Simulation summary

1. SC16 GaAs: TASK computed min. direct gap minus E_g (TASK mGGA) 0.00 eV